Crystal; Space group; Method; Result
ordered CaMg₀.₅Zn₁.₅Ag₂; P4̄m2, tetragonal; r2SCAN; "closest Ag–Zn contact distance 2.55 angstrom; closest Mg–Ag contact distance 2.72 angstrom; closest Ca–Zn contact distance 3.24 angstrom"
C15H15NO3; P21; r2SCAN+rVV10; E(VB) − E(VB−1) 0.00 eV
Zr6Sb2P; P-62m; r2SCAN; "wavelength of the reflectance dip 420 nm; dip reflectivity R_dip 38 %"
SnCuRhHf; F4̄3m, cubic; r2SCAN; "average Bader volume of Hf 13.5 Å3; average Bader volume of Rh 20.0 Å3; average Bader volume of Cu 13.7 Å3; average Bader volume of Sn 18.7 Å3"
C₁₃H₁₄BN₃O; P1, triclinic; r2SCAN+rVV10; B_0 11 GPa
Zn₂MgCuS₄; I4̄2m, tetragonal; r2SCAN; "Re(ε) at 633 nm 3.2; ε_2 at 633 nm 0.79"
C₁₀H₂₄CuN₄O₁₄; P1̄, triclinic; r2SCAN+rVV10 shifted to the HSE06 gap; "refractive index at 589 nm in a direction 15° from the a axis 1.48; index of refraction at 23° to the b-axis for a wavelength of 589 nm 1.58; refractive index n for 589 nm light polarised at 15° to the c axis 1.63"
La2Ir4Ga3Al; P-4m2; r2SCAN; "shear modulus μ 43.2 GPa; Young's modulus (Y) 118 GPa; Poisson ratio (ν) 0.36; density 11.3 g/cc; bulk modulus 143 GPa; universal elastic anisotropy (A_U) 0.10"